First-principles data

Calculations on CoGa2Se4 (P-3m1) with r2SCAN+rVV10 yield a field gradient Vzz (Co) of 2.29 ×10²¹ V/m², a field gradient's asymmetry (Co) of 0.00, a quadrupole coupling size (Co) of 23.2 MHz, a highest NQR line (Co) of 4.98 MHz, a field gradient Vzz (Ga) of -5.66 ×10²¹ V/m² and a field gradient's asymmetry (Ga) of 0.00.

Calculations on tetragonal La₂Zn₄GaGe₃ (P-4m2, #115) with r2SCAN yield a field gradient Vzz (La) of 4.18 ×10²¹ V/m², a field gradient's asymmetry (La) of 0.55, a quadrupole coupling size (La) of 20.8 MHz, a highest NQR line (La) of 4.32 MHz, a field gradient Vzz (Ga) of -9.43 ×10²¹ V/m² and a field gradient's asymmetry (Ga) of 0.00.

With r2SCAN, we obtain for CsPF6 (R-3m) a field gradient Vzz (Cs) of 4.78 ×10²¹ V/m², a field gradient's asymmetry (Cs) of 0.00, a quadrupole coupling size (Cs) of 0.396 MHz, a highest NQR line (Cs) of 0.085 MHz, a field gradient Vzz (P) of -0.023 ×10²¹ V/m² and a field gradient's asymmetry (P) of 0.00.

With r2SCAN, we obtain for Li2TiTaIr2Ga2 (P-4m2) a field gradient Vzz (Li) of 0.03 ×10²¹ V/m², a field gradient Vzz (Ti) of 0.42 ×10²¹ V/m², a field gradient's asymmetry (Ti) of 0.00, a quadrupole coupling size (Ti) of 2.49 MHz, a highest NQR line (Ti) of 0.533 MHz and a field gradient Vzz (Ta) of -2.55 ×10²¹ V/m².

With r2SCAN, we obtain for tetragonal Rb₃TeF₇ (P4/mbm, #127) a field gradient Vzz (Te) of 2.08 ×10²¹ V/m² and a field gradient's asymmetry (Te) of 0.56.

Calculations on monoclinic PdSiSb (P2₁/c, #14) with r2SCAN yield a field gradient Vzz (Pd) of 2.98 ×10²¹ V/m², a field gradient's asymmetry (Pd) of 0.90, a quadrupole coupling size (Pd) of 47.6 MHz, a highest NQR line (Pd) of 12.8 MHz, a field gradient Vzz (Si) of 4.80 ×10²¹ V/m² and a field gradient's asymmetry (Si) of 0.92.

Calculations on orthorhombic CuGaP₂Cl₄ (Ccce, #68) with r2SCAN+rVV10 yield a field gradient Vzz (Cu) of 8.04 ×10²¹ V/m², a field gradient's asymmetry (Cu) of 0.15, a quadrupole coupling size (Cu) of 42.8 MHz, a highest NQR line (Cu) of 21.5 MHz, a field gradient Vzz (Ga) of -4.38 ×10²¹ V/m² and a field gradient's asymmetry (Ga) of 0.94.

With r2SCAN, we obtain for cubic NbFe₅ (F-43m, #216) a field gradient Vzz (Nb) of 0.00 ×10²¹ V/m².

Calculations on V2FeNi5 (Pbam) with r2SCAN yield a field gradient Vzz (V) of -0.72 ×10²¹ V/m², a field gradient's asymmetry (V) of 0.80, a quadrupole coupling size (V) of 0.908 MHz, a highest NQR line (V) of 0.181 MHz, a field gradient Vzz (Fe) of -1.00 ×10²¹ V/m² and a field gradient's asymmetry (Fe) of 0.96.

With r2SCAN, we obtain for orthorhombic CaPdSi (Imm2, #44) a field gradient Vzz (Pd) of 10.2 ×10²¹ V/m², a field gradient's asymmetry (Pd) of 0.05, a quadrupole coupling size (Pd) of 163 MHz, a highest NQR line (Pd) of 48.9 MHz, a field gradient Vzz (Si) of 1.70 ×10²¹ V/m² and a field gradient's asymmetry (Si) of 0.05.

Calculations on monoclinic Na₂CuP₂O₇ (P2₁/c, #14) with r2SCAN+U yield a field gradient Vzz (Cu) of -16.0 ×10²¹ V/m², a field gradient's asymmetry (Cu) of 0.45, a quadrupole coupling size (Cu) of 85.3 MHz and a highest NQR line (Cu) of 44.1 MHz.

With r2SCAN, we obtain for PbYCuO3 (Cmcm) a field gradient Vzz (Pb) of 23.4 ×10²¹ V/m², a field gradient's asymmetry (Pb) of 0.79, a field gradient Vzz (Y) of 11.6 ×10²¹ V/m², a field gradient's asymmetry (Y) of 0.27, a field gradient Vzz (Cu) of -10.8 ×10²¹ V/m² and a field gradient's asymmetry (Cu) of 0.12.

Calculations on rhombohedral Tl₃Ce₃PaS₈ (R-3m, #166) with r2SCAN+rVV10 yield a field gradient Vzz (Tl) of -6.17 ×10²¹ V/m² and a field gradient's asymmetry (Tl) of 0.22.

With r2SCAN, we obtain for tetragonal VWMn₂ (P4/mmm, #123) a field gradient Vzz (V) of -0.15 ×10²¹ V/m², a field gradient's asymmetry (V) of 0.00, a quadrupole coupling size (V) of 0.188 MHz, a highest NQR line (V) of 0.040 MHz, a field gradient Vzz (W) of 5.59 ×10²¹ V/m² and a field gradient's asymmetry (W) of 0.00.

Calculations on orthorhombic PbGa₂Br₄ (Cmmm, #65) with r2SCAN+rVV10 yield a field gradient Vzz (Pb) of 2.84 ×10²¹ V/m², a field gradient's asymmetry (Pb) of 0.61, a field gradient Vzz (Ga) of 0.45 ×10²¹ V/m², a field gradient's asymmetry (Ga) of 0.24, a quadrupole coupling size (Ga) of 1.85 MHz and a highest NQR line (Ga) of 0.932 MHz.

Calculations on Zr2PtP (P21/m) with r2SCAN yield a field gradient Vzz (P) of -2.36 ×10²¹ V/m² and a field gradient's asymmetry (P) of 0.77.

Calculations on triclinic C₁₆H₃₂Co₃N₆O₁₆S₂ (P-1, #2) with r2SCAN+rVV10 yield a field gradient Vzz (S) of -1.20 ×10²¹ V/m², a field gradient's asymmetry (S) of 0.99, a quadrupole coupling size (S) of 2.02 MHz and a highest NQR line (S) of 1.16 MHz.

Calculations on triclinic C₁₀H₁₄CoN₄O₈ (P-1, #2) with r2SCAN+rVV10 yield a field gradient Vzz (Co) of -18.0 ×10²¹ V/m², a field gradient's asymmetry (Co) of 0.36, a quadrupole coupling size (Co) of 183 MHz and a highest NQR line (Co) of 38.7 MHz.

With r2SCAN, we obtain for LiYb3Cd2 (P-3m1) a field gradient Vzz (Li) of -0.01 ×10²¹ V/m², a field gradient Vzz (Cd) of 1.52 ×10²¹ V/m² and a field gradient's asymmetry (Cd) of 0.00.

With r2SCAN+rVV10, we obtain for AgMgIn4Se8 (R3m) a field gradient Vzz (Ag) of 0.52 ×10²¹ V/m², a field gradient's asymmetry (Ag) of 0.00, a field gradient Vzz (Mg) of -0.05 ×10²¹ V/m², a field gradient's asymmetry (Mg) of 0.00, a quadrupole coupling size (Mg) of 0.218 MHz and a highest NQR line (Mg) of 0.065 MHz.

With r2SCAN, we obtain for Nb3In (P4/mmm) a field gradient Vzz (In) of 4.52 ×10²¹ V/m², a field gradient's asymmetry (In) of 0.00, a quadrupole coupling size (In) of 84.3 MHz and a highest NQR line (In) of 14.1 MHz.

Calculations on Pt4Cu3Al (I4/mmm) with r2SCAN yield a field gradient Vzz (Al) of -0.82 ×10²¹ V/m², a field gradient's asymmetry (Al) of 0.00, a quadrupole coupling size (Al) of 2.91 MHz and a highest NQR line (Al) of 0.872 MHz.

With r2SCAN, we obtain for tetragonal ZrTiPd₂Cu₂In₂ (P-4m2, #115) a field gradient Vzz (Zr) of -0.89 ×10²¹ V/m², a field gradient's asymmetry (Zr) of 0.00, a quadrupole coupling size (Zr) of 3.77 MHz, a highest NQR line (Zr) of 1.13 MHz, a field gradient Vzz (Ti) of 0.66 ×10²¹ V/m² and a field gradient's asymmetry (Ti) of 0.00.

Calculations on hexagonal Zr₃NiAl₃Ge₂ (P-62m, #189) with r2SCAN yield a field gradient Vzz (Ge) of -5.63 ×10²¹ V/m², a field gradient's asymmetry (Ge) of 0.00, a quadrupole coupling size (Ge) of 26.7 MHz and a highest NQR line (Ge) of 4.45 MHz.